First-principles data

## cubic TiAl$_3$, dilute Sn impurity
DFT (r2SCAN) results
remark: it replaces Al
heat of solution at saturation: 1.12 eV
change of volume: 7.9 Å³ per solute atom

## MnB$_4$ in Pnnm, dilute Te impurity
DFT (r2SCAN) results
remark: it replaces B
heat of solution at saturation: 8.95 eV
change of volume: 15.2 Å³ per solute atom

## CaV$_3$Sb$_4$ in Fmmm, dilute Cu impurity
DFT (r2SCAN) results
remark: it replaces V
heat of solution at saturation: 0.41 eV
change of volume: 1.2 Å³ per solute atom

## Ta4N5 in I4/m, dilute Sr solute on Ta's site
DFT (r2SCAN) results
heat of solution at saturation: 3.21 eV
change of volume: 10.6 Å³ per solute atom